DFT results

formula; symmetry; method; remark; volume [Å³/atom]
Mo2 S7 Se1 W2; P3m1; GFN1-xTB (tight binding); doubtful: it relaxed to a cell whose proportions differ from the given one's by over 8%; 17.5